amorphous InGaZnO4 of low density (5.53 g/cm³), Zn atom (bonded to 4 O; 3.96 Å from the defect) at an O vacancy (charge +2; the missing O was bonded to 3 Ga and 1 Zn; nearest metals Ga at 2.1 Å, Zn at 2.3 Å, Ga at 2.4 Å, Ga at 2.4 Å and Ga at 3.1 Å); r2SCAN (remark: not checked against measurements; a learned potential made the glass; without the cell's charged background, about 0.2 eV higher per unit of positive charge; with the core hole its sign may differ); initial-state contribution to the Zn 1s binding energy shift from the average over Zn atoms in the defect-free film: 0.17 eV; initial-state ΔBE(Zn 1s) vs. the same atom without the defect: 0.16 eV